According to PBEsol + defect scattering theory, hexagonal Al₃Y in P6₃/mmc, #194 (remark: not checked against measurements; this defect holds the excess only below a site fraction of about 4e-10 at 400 °C) has a residual resistivity per at.% of excess Y (dilute limit, with Al vacancy as the compensating defect) of 152 μΩ cm.
According to PBEsol + defect scattering theory, orthorhombic SiY in Cmcm, #63 (remark: not checked against measurements; it's magnetic in only some functionals) has a residual resistivity per at.% of excess Y (dilute limit, with Si vacancy as the compensating defect) of 129 μΩ cm.